{"compound": "Ba2Pb(AsO4)2", "space_group": "R-3m, #166", "method": "r²SCAN", "shear modulus [GPa]": 36, "Young's modulus (Y) [GPa]": 95}
{"compound": "HfZn", "space_group": "Pm-3m", "method": "r²SCAN", "shear modulus [GPa]": 55, "Young's modulus (Y) [GPa]": 144}
{"compound": "Y16Mo15O46(SO2)", "space_group": "P1, #1", "method": "r2SCAN+U", "shear modulus [GPa]": 67, "Young's modulus (Y) [GPa]": 178}
{"compound": "La2NiIr2", "space_group": "Immm, #71", "method": "r²SCAN", "shear modulus [GPa]": 24, "Young's modulus (Y) [GPa]": 67}
{"compound": "Rb2Pd3Se4", "space_group": "Fddd, #70", "method": "r²SCAN", "shear modulus [GPa]": 9, "Young's modulus (Y) [GPa]": 25}
{"compound": "Sc7In8RuF48", "space_group": "R-3", "method": "r²SCAN", "shear modulus [GPa]": 24, "Young's modulus (Y) [GPa]": 47}
{"compound": "Ca2PI", "space_group": "R-3m, #166", "method": "r²SCAN", "shear modulus [GPa]": 24, "Young's modulus (Y) [GPa]": 58}
{"compound": "TiAuGa2", "space_group": "P4/mmm, #123", "method": "r²SCAN", "shear modulus [GPa]": 51, "Young's modulus (Y) [GPa]": 136}
{"compound": "Mg2Ti3O8", "space_group": "P63mc", "method": "r²SCAN", "shear modulus [GPa]": 70, "Young's modulus (Y) [GPa]": 181}
{"compound": "Hf3BeN", "space_group": "Cmcm, #63", "method": "r²SCAN", "shear modulus [GPa]": 108, "Young's modulus (Y) [GPa]": 264}
{"compound": "Zr4MoZn3", "space_group": "P4/mmm, #123", "method": "r²SCAN", "shear modulus [GPa]": 46, "Young's modulus (Y) [GPa]": 121}
{"compound": "Mg8CrIr7F48", "space_group": "R-3, #148", "method": "r²SCAN", "shear modulus [GPa]": 29, "Young's modulus (Y) [GPa]": 67}
{"compound": "Pt3Sn2", "space_group": "P63/mmc, #194", "method": "r²SCAN", "shear modulus [GPa]": 31, "Young's modulus (Y) [GPa]": 87}
{"compound": "Hf2NiAl3", "space_group": "P63/mmc", "method": "r²SCAN", "shear modulus [GPa]": 98, "Young's modulus (Y) [GPa]": 236}
{"compound": "Nb2Te", "space_group": "P4/nmm, #129", "method": "r2SCAN+rVV10", "shear modulus [GPa]": 35, "Young's modulus (Y) [GPa]": 91}
{"compound": "Pb15NiS48", "space_group": "P1, #1", "method": "r2SCAN+rVV10", "shear modulus [GPa]": 11, "Young's modulus (Y) [GPa]": 28}